Simulation summary

With Stillinger-Weber (force field), we obtain for Zn3SSe2 in Cc a volume of 21.9 Å³ per atom.
With r2SCAN, we obtain for Ni substituting for Co (site 3 of 3) in TaCo3 in I4/mmm (1 in 24) a density of states within about 0.4 eV of the Fermi level of 1.055 states/eV per atom.
Calculations on the (100) surface of Zr2PdSi2 in Immm (5.7 Å film) with HISS (remark: doubtful: it includes the strain energy of another functional's geometry) yield a surface energy of 2.33 J/m².
With rev-vdW-DF2, we obtain for a 2D form of 1T'-molybdenum ditelluride (1 ML) (remark: doubtful: the average over energy may be far from the value at the Fermi level itself, and can even change the other way) a density of states within about 0.2 eV of the Fermi level of 0.230 states/eV per atom.
With HISS, we obtain for the (110) surface of In4HgSe3 in Pmn21 (12.0 Å film) an ionization potential of 4.56 eV.
Calculations on Ba2SrZn in P4mm with vdW-DF2 (remark: doubtful: it includes the strain energy of another functional's geometry) yield a formation energy of -0.18 eV per atom.
With HSE06, we obtain for a lanthanum-on-yttrium substitution in triclinic Y<sub>2</sub>CoS<sub>2</sub>Te<sub>2</sub>O<sub>14</sub> in P-1 (substituted fraction x = 1/4) (remark: doubtful: it includes the strain energy of another functional's geometry) a substitution energy of 0.03 eV.
Calculations on monoclinic Pb<sub>6</sub>S<sub>5</sub>Se in C2/m with PET-OMAD-S (machine-learned potential) yield a volume of 26.2 Å³ per atom.